DFT results

r2SCAN gives GeSi5 (space group P2/c) (+3% biaxial strain in the (001) plane) a mean atomic volume of 21.3 Å³/atom.